First-principles data

Crystal  System  Method  Remark  Result
(10-10) face of AlN with one F adsorbed on each topmost Al site and one H on each topmost N site  etch step *Al + *NH2 + HCl(g) → *Al-Cl + NH3(g) (HCl turning NH2 into NH3; once the site has reacted with 1 HCl), 0.93 nm² cell  RPBE//r2SCAN+rVV10  not checked against measurements  adsorption energy before reaction (negative if bound) 0.07 eV
Hf0.5Zr0.5O2:Se in the polar Pca21 orthorhombic phase, 1.56% anion-site substitution  stress-free, one quasi-random Hf16Zr16O63Se cell  r2SCAN+rVV10  -  effective coordination number of Se 3.7; mean bond length of Se 2.574 Å